Calculated properties

r2SCAN meta-GGA run on BaGaAl in P4/nmm finished: formation energy from the elements = -0.5 eV/atom
r2SCAN meta-GGA run on La4Sn2Si in C2/m finished: formation energy from the elements = -0.8 eV/atom